DFT results

Experimentally, TaS2 (phase not stated) has a formation enthalpy of -84.6 kcal/mol (298 K). According to optB86b-vdW, 4Hb-TaS2 has a heat of formation of -1.1 eV per atom.